Simulation summary

SiH3N(CH3)2 on CH2CHCH2-covered, Si-terminated NiSi2(111) (CH2CHCH2 coverage 5.2 nm⁻²), slab area 1.15 × 10⁻¹⁴ cm² per cell | r²SCAN+rVV10//rev-vdW-DF2 (remark: the same calculation in rev-vdW-DF2 missed its lab check on clean surfaces; the surface itself rearranges; the layer has a lower arrangement that the search missed; the search may have missed a lower arrangement of the layer) | adsorption energy (negative if bound) -0.53 eV